Compound & Symmetry & System & Method & Remark & Defect formation energy [eV] \\
\hline
RbCdInCl6 & P312 & neutral H interstitial, 27-atom cell, from the pure elements & r2SCAN+D4 & doubtful: it includes the strain energy of another functional's geometry & 1.9 \\
SnGeSe2 & - & neutral missing Ge atom (site 1 of 2) in a sheet, 32-atom cell, from the pure elements & PBEsol & doubtful & 1.2 \\
MoNCl3 & P-1 & neutral missing Cl atom (site 4 of 6), 40-atom cell, from the pure elements & r2SCAN & doubtful: it includes the strain energy of another functional's geometry & 1.7 \\
Pt5AlSn & P4/mmm & neutral Pt on the Sn site, 28-atom cell, from the pure elements & PBEsol & - & 1.9 \\
WFe4Zn & F-43m & neutral Fe-on-Zn antisite, 24-atom cell, from the pure elements & HSE06 & doubtful: it includes the strain energy of another functional's geometry & -0.4 \\
CsRbAuP & Amm2 & neutral Au on the Cs site, 32-atom cell, from the pure elements & SCAN+rVV10 & doubtful: it includes the strain energy of another functional's geometry & 0.6 \\
RbVSe2 & Fddd & neutral missing Se atom, 32-atom cell, from the pure elements & PET-OMat-S (machine-learned potential) & - & 3.4 \\
CaAgBi & Cmc21 & neutral Cu interstitial, 24-atom cell, from the pure elements & r2SCAN+SOC & doubtful: it includes the strain energy of another functional's geometry & 1.6 \\
Ga6NAs4Sb & Cm & neutral H interstitial, 36-atom cell, from the pure elements & PBEsol & - & -0.3 \\
FeAs2O & Pmc21 & neutral O interstitial, 32-atom cell, from the pure elements & rVV10 & - & -2.0 \\
AuCu2GeTe4 & I-42m & neutral Ge interstitial, 32-atom cell, from the pure elements & SG4 & doubtful: it includes the strain energy of another functional's geometry & 0.1 \\
Sc4In3N7 & Imm2 & neutral missing N atom (site 1 of 7), 28-atom cell, from the pure elements & r2SCAN & - & 2.6 \\
Hf3PtS4Se4 & Cm & neutral missing S atom (site 1 of 4), 24-atom cell, from the pure elements & r2SCAN+D3(BJ) & - & 2.0 \\
CdHg3Zn4Te8 & Pmm2 & neutral missing Te atom (next to 4 Zn), 32-atom cell, from the pure elements & SCAN+rVV10 & doubtful: it includes the strain energy of another functional's geometry & 3.4 \\
Si5C & P2/m & neutral missing Si atom (site 1 of 5), 24-atom cell, Si-rich & PET-OMAD-S (machine-learned potential) & - & 1.7 \\
Sr2Pt4Ga3As & C222 & neutral missing Ga atom (4-fold site), 30-atom cell, from the pure elements & r2SCAN & - & 0.8 \\
Mg3Sn2ZnO6 & Pm & neutral missing O atom (next to 1 Mg and 3 Sn), 24-atom cell, from the pure elements & HSE06+D3(BJ) & doubtful: it includes the strain energy of another functional's geometry & 4.1 \\
MgCd4SeTe4 & Cm & neutral Kr interstitial, 30-atom cell, from the pure elements & r2SCAN & - & 2.8 \\
Ag5F6 & C2/m & neutral missing Ag atom (site 1 of 3), 33-atom cell, Ag-rich & PET-OMAD-S (machine-learned potential) & - & 0.5 \\
Zr4N3 & I4/mmm & neutral C interstitial, 35-atom cell, N-rich & LDA & doubtful: it includes the strain energy of another functional's geometry & -2.6 \\
Ga2Al5BAs8 & Fmm2 & neutral missing Ga atom, 32-atom cell, from the pure elements & SevenNet-l3i5 (machine-learned potential) & - & 2.0 \\
MgCdSSe & P3m1 & neutral H interstitial, 48-atom cell, from the pure elements & LDA & doubtful: it includes the strain energy of another functional's geometry & 1.5 \\
ScPt2Sn & P63/mmc & neutral Pt interstitial, 32-atom cell, from the pure elements & PBEsol & - & -0.2 \\
Zr4CoGa & P4/mcc & neutral missing Co atom, 24-atom cell, from the pure elements & PET-OMat-S (machine-learned potential) & - & 2.0 \\